| Formula | Space group | System | Functional | ΔEf [eV per atom] | experiment |
|---|---|---|---|---|---|
| orthorhombic calcium titanium trioxide | - | - | r2SCAN meta-GGA | -3.45 | formation enthalpy = -1660.6 kJ/mol (298 K) |
| CuAlxSc1−xO2 (x = 0.1) | #166 | chemically disordered alloy | r2SCAN meta-GGA | -2.55 | - |
| (MoxCo1−x)2B (x = 0.75) | #140 | chemically disordered alloy | r2SCAN meta-GGA | -0.20 | - |
| Ge4SiS6 | #9 | - | r2SCAN+rVV10 | -0.30 | - |
| TmAcWO6 | #149 | - | r2SCAN meta-GGA | -3.27 | - |
| Ni2Si0.125Ge0.875O4 | #227 | chemically disordered alloy | r2SCAN+U | -1.65 | - |
| RhGa1−xMgx (x = 0.767) | #221 | chemically disordered alloy | r2SCAN meta-GGA | -0.59 | - |
| AgInxGa1−xTe2 (x = 0.75) | #122 | chemically disordered alloy | r2SCAN+rVV10 | -0.32 | - |
| Ba5BiPo4O15 | #12 | - | r2SCAN meta-GGA | -1.96 | - |
| Mn3Ag0.5Cu0.5N | #221 | chemically disordered alloy | r2SCAN meta-GGA | -0.32 | - |
| Nb2NiSe5 | #63 | - | r2SCAN+rVV10 | -0.85 | - |
| GaxFe1−xAs (x = 0.625) | #216 | chemically disordered alloy | r2SCAN meta-GGA | -0.17 | - |
| Ge(Se1−xSx)2 (x = 0.104) | #43 | chemically disordered alloy | r2SCAN+rVV10 | -0.30 | - |
| ZnSe1−xSx (x = 0.745) | #216 | chemically disordered alloy | r2SCAN meta-GGA | -0.94 | - |
| NixMg1−xMoO4 (x = 0.5) | #13 | chemically disordered alloy | r2SCAN+U | -2.07 | - |
| Ti0.75Ir0.25O2 | Pbca | random alloy | r2SCAN meta-GGA | -2.65 | - |